[DFT (r2SCAN)] Sc2SnP (R-3m, no. 166): mean interband ε2 from 800 to 2500 nm = 26
[r²SCAN+rVV10 shifted to the HSE06 gap] C13H12F2N2O4 (Pc, no. 7): refractive index at 589 nm (at 22° from a) = 1.51, refractive index at 589 nm (along b) = 1.90, refractive index at 589 nm (at 24° from c) = 1.91
[r²SCAN+rVV10] NH4F (P63mc): electron density of states mass = 0.64 m_e, effective density of conduction states at 300 K = 1.3e+19 per cm³, distance to the next conduction band = 2.27 eV, hole mass = 10 m_e, hole density of states mass = 16 m_e, effective density of valence states at 300 K = 1.6e+21 per cm³
[r²SCAN+rVV10] Tl2BaThI8 (P2/m, no. 10): field gradient Vzz (Th) = -12.0 ×10²¹ V/m², field gradient's asymmetry (Th) = 0.08, quadrupole coupling size (Th) = 900 MHz, highest NQR line (Th) = 270 MHz
[r²SCAN+rVV10 shifted to the HSE06 gap] K2LiBaBr5 (Cmc21, no. 36): refractive index at 589 nm (along a) = 1.79, refractive index at 589 nm (along b) = 1.79, refractive index at 589 nm (along c) = 1.77
[DFT (r2SCAN)] Ti4Ta2Zn3C3 (C2/c, no. 15): electrons per atom (filled shells, Ti 3d) = 2.9, band centre from the Fermi level (filled shells, Ti 3d) = -2.21 eV, electrons per atom (filled shells, Ta 5d) = 4.1, band centre from the Fermi level (filled shells, Ta 5d) = -2.90 eV, electrons per atom (filled shells, Zn 3d) = 9.9, band centre from the Fermi level (filled shells, Zn 3d) = -6.85 eV
[DFT (r2SCAN)] Pd5PtAl6 (Immm): unscreened plasma energy of free electrons = 7.37 eV, least unscreened plasma energy over polarisations = 7.20 eV, lowest plasmon = 19.06 eV, plasmonic quality −ε1/ε2 at 633 nm = 4.2, sunlight absorbed by an opaque piece = 26 %, daylight through a 10 nm film = 71 %
[r²SCAN+U] WP3O9 (Cc, no. 9): mean Bader basin volume (W) = 13.8 Å³, mean Bader basin volume (P) = 2.8 Å³, mean Bader basin volume (O) = 16.3 Å³
[r²SCAN+rVV10] MgCdTe2 (Pmc21, no. 26): mean Bader charge (Mg) = 1.60 e, mean Bader charge (Cd) = 0.62 e, mean Bader charge (Te) = -1.11 e
[r²SCAN+U] AgPuF6 (P-31c, no. 163): other spins edge below the valence band top = 0.14 eV, other spins edge above the conduction band bottom = 0.47 eV
[hybrid DFT (HSE06)] Rb2La2US6 (C2/m, no. 12): calculated least direct gap = 2.75 eV
[DFT (r2SCAN)] Ti3InGa2 (P4/mmm, no. 123): quadrupole coupling size (Ga) = 34.3 MHz, highest NQR line (Ga) = 17.2 MHz